First-principles data

Q: What does DFT (r2SCAN) give for Fe substituting for Cd in rock-salt CdS (Fm-3m) (1 in 27) (remark: doubtful)?
A: The ΔE_sub is 1.10 eV.

Task: estimate the r2SCAN+rVV10 result for Bi substituting for V in Hf2TiV2S10 (P-3m1) (1 in 6).
Answer: ΔE_sub 2.43 eV

Q: What does DFT (r2SCAN) give for an As_Po center in Ba2CdO6Po (#225) (1 out of 4)?
A: The ΔE_sub is -0.56 eV.

Q: What does DFT-PBEsol give for a Ti_Sc center (8-fold site) in GaPtSc4Zn2 (#166) (1 out of 16)?
A: The ΔE_sub is 0.63 eV.

Task: estimate the rVV10 result for Ti substituting for In (3-fold site) in In3Se4 (R-3m) (1 in 12) (remark: doubtful).
Answer: ΔE_sub -1.14 eV

Q: What does vdW-DF-cx give for Bi substituting for V in V (Im-3m) (1 in 32) (remark: doubtful: it includes the strain energy of another functional's geometry)?
A: The ΔE_sub is 0.63 eV.

Q: What does DFT-PBEsol give for Al substituting for B in CaYB2O6 (R-3) (1 in 8)?
A: The ΔE_sub is -0.15 eV.

Q: What does BEEF-vdW give for Ag substituting for In in Pd4In3 (R-3) (1 in 12) (remark: doubtful: it includes the strain energy of another functional's geometry)?
A: The ΔE_sub is 0.70 eV.

Task: estimate the DFT (r2SCAN) result for vanadium at the tungsten position in MgRh6W (#123) (1 out of 4).
Answer: ΔE_sub -0.24 eV

Task: estimate the DFT-PBEsol result for a P_N center (next to 1 Al and 3 Ga) in Al2Ga3InN6 (#157) (1 out of 18).
Answer: ΔE_sub 2.20 eV

Q: What does SevenNet-0 (machine-learned potential) give for Li substituting for In in rock-salt InAs (Fm-3m) (1 in 16)?
A: The ΔE_sub is -0.54 eV.

Q: What does SevenNet-l3i5 (machine-learned potential) give for an In_Si center in CrB-type zirconium monosilicide (1 out of 12)?
A: The ΔE_sub is 1.62 eV.